monoclinic Al₂CaO₄ (P2₁/c) by r2SCAN → elastic constant C46 8.9 GPa
monoclinic Al₇BN₈ (Cm) by r2SCAN → elastic constant C11 415 GPa, elastic constant C12 109 GPa, elastic constant C13 113 GPa, elastic constant C22 421 GPa, elastic constant C23 140 GPa, elastic constant C33 429 GPa
rhombohedral Al₄CdSb₄S (R3m) by r²SCAN+rVV10 → elastic constant C11 102 GPa, elastic constant C12 36.8 GPa, elastic constant C13 31.9 GPa, elastic constant C33 109 GPa, elastic constant C44 24.6 GPa, elastic constant C14 -8.7 GPa
triclinic C₁₆H₁₄IN₃O₂ (P1) by r²SCAN+rVV10 → elastic constant C24 -0.8 GPa, elastic constant C25 -0.5 GPa, elastic constant C26 0.0 GPa, elastic constant C34 3.2 GPa, elastic constant C35 8.2 GPa, elastic constant C36 0.5 GPa
Ru2Ge (Pnma) by r2SCAN → elastic constant C44 118 GPa, elastic constant C55 74.8 GPa, elastic constant C66 111 GPa
Sc4RhPd2Ga (R-3m) by r2SCAN → elastic constant C11 174 GPa, elastic constant C12 92.2 GPa, elastic constant C13 82.8 GPa, elastic constant C33 185 GPa, elastic constant C44 37.8 GPa, elastic constant C14 -9.1 GPa
monoclinic PtPd₂Sr₈ (C2/m) by r2SCAN → elastic constant C44 9.2 GPa, elastic constant C55 15.4 GPa, elastic constant C66 15.3 GPa, elastic constant C15 -3.7 GPa, elastic constant C25 1.2 GPa, elastic constant C35 1.6 GPa
tetragonal In₂LaGe (P4mm) by r2SCAN → elastic constant C11 113 GPa, elastic constant C12 33.4 GPa, elastic constant C13 40.9 GPa, elastic constant C33 67.6 GPa, elastic constant C44 40.1 GPa, elastic constant C66 44.4 GPa
triclinic CoNiO₃ (P-1) by r²SCAN+U → elastic constant C24 4.7 GPa, elastic constant C25 -0.9 GPa, elastic constant C26 1.7 GPa, elastic constant C34 0.3 GPa, elastic constant C35 -2.6 GPa, elastic constant C36 -1.2 GPa
LaMgZn (Pmma) by r2SCAN → elastic constant C11 83.5 GPa, elastic constant C12 27.8 GPa, elastic constant C13 29.0 GPa, elastic constant C22 47.4 GPa, elastic constant C23 23.8 GPa, elastic constant C33 93.6 GPa
tetragonal CuZr₂La (P4mm) by r2SCAN → elastic constant C11 124 GPa, elastic constant C12 29.9 GPa, elastic constant C13 55.7 GPa, elastic constant C33 102 GPa, elastic constant C44 34.1 GPa, elastic constant C66 34.8 GPa
monoclinic Sn₄As₃Se (C2/m) by r²SCAN+rVV10 → elastic constant C44 25.1 GPa, elastic constant C55 31.7 GPa, elastic constant C66 36.8 GPa, elastic constant C15 -0.4 GPa, elastic constant C25 -9.3 GPa, elastic constant C35 12.4 GPa